Simulation summary

Formula, Space group, Method, Theoretical E_gap with SO coupling [eV]
Hf1 Ni15 Si4, "P4/mmm, no. 123", r2SCAN, 0.00
Al1 Pt1 Ti1, "P-62c, no. 190", r2SCAN, 0.00